DFT results

When (1-ethyl-1,4-cyclohexadiene)(ethylbenzene)ruthenium adsorbed on a full inhibitor layer of aniline (bound by aniline → C6H6N* + ½ H2; 1.9 per nm²) on bare Ru(0001) (1.57 nm² cell, gas at 10 Pa) is calculated with transition-state theory on r2SCAN+rVV10 (remark: not checked against measurements; with estimated vibrations), the log10 of the equilibrium fractional coverage by the intact molecule, ignoring reactions (250 °C) is -4.9.
We ran transition-state theory on rev-vdW-DF2//r2SCAN+rVV10 on Mo(C6H6)2 adsorbed on a full inhibitor layer of acetic acid (bound by AcOH + OH* → C2H3O2* + H2O; 3.4 per nm²), less one molecule per cell, on amorphous SiO2 with 4.1 OH/nm² (1.45 nm² periodic slab, gas held at 10 Pa) (remark: not checked against measurements; a structure isn't fully relaxed; one patch of a glass that a learned potential made; the slab has a lower form; with estimated vibrations) and found that its log10 of the equilibrium fractional coverage by the intact molecule, ignoring reactions (250 °C) is -8.5.